DFT results

| formula | system | functional | remark | net spin within the atom's Voronoi cell [electrons] |
|---|---|---|---|---|
| silicon-I | interstitial O neighboring interstitial C, charge +1, spin 1/2, about Cs symmetry, nucleus: C with 3 Si at 1.79 to 1.82 Å, part of the defect and with the most spin | DD-PBE0 on HSE06 geometries | sensitive to the k-mesh | 0.449 |